{"compound": "Ir₇Zn intermetallic", "space_group": "Fm3̄m", "method": "optB86b-vdW", "remark": "doubtful", "density of states within about 0.4 eV of the Fermi energy [states/eV per atom]": 0.820}
{"compound": "TaNbV2N4", "space_group": "P-6m2", "system": "Ru substituting for Ta, 1 in 4", "method": "PBEsol", "density of states within about 0.4 eV of the Fermi energy [states/eV per atom]": 0.370}
{"compound": "Ni₂AgSn intermetallic", "space_group": "Ama2", "system": "(100) surface, d_slab = 8.8 Å", "method": "r²SCAN+SOC", "vacuum work function [eV]": 4.65}
{"compound": "KAg₂ intermetallic", "space_group": "P6₃/mmc", "method": "r²SCAN+D3(BJ)-ATM+SOC", "density of states within about 0.4 eV of the Fermi energy [states/eV per atom]": 0.291}
{"compound": "Y₆Au₄AlGa intermetallic", "space_group": "I4/mmm", "method": "LDA", "remark": "doubtful: it includes the strain energy of another functional's geometry", "mixing energy relative to Y₃Au₂Al and Y₃Au₂Ga in the P4/mmm structure [meV/atom]": 3.121}
{"compound": "NbIr₄Al₅ intermetallic", "space_group": "P4/mmm", "method": "PET-OMat-S (machine-learned potential)", "remark": "without LO-TO splitting", "highest-frequency Γ mode without LO–TO splitting [cm⁻¹]": 423}
{"compound": "Tl₃PO₄", "space_group": "P6₃", "method": "r²SCAN+SOC", "computed maximum gap around the Fermi energy [eV]": 2.807, "computed ε(lowest unoccupied) − ε(highest occupied) [eV]": 2.807}
{"compound": "ThPtAl intermetallic", "space_group": "P31m", "method": "MS-PBEl", "density of states within about 0.4 eV of the Fermi energy [states/eV per atom]": 0.511}